First-principles data

AlCl3(a) → AlCl2(a) + Cl(a) on the Mo(110) facet
functional: r2SCAN+rVV10//rev-vdW-DF2
remark: the same calculation in rev-vdW-DF2 missed its lab check; it probably has a faster way to split; no saddle, as the path falls straight to the products; further bonds break past the saddle
top of the proposed energy profile, referenced to the adsorbed reactant: 0.25 eV
top of the proposed energy profile, with the gas-phase reactant as the zero of energy: -2.48 eV